Simulation summary

DFT (r2SCAN) run on K2AlTlTe4 [I-42m, No. 121] finished: lowest optical phonon at the zone centre (negative if imaginary) = 44.45 cm⁻¹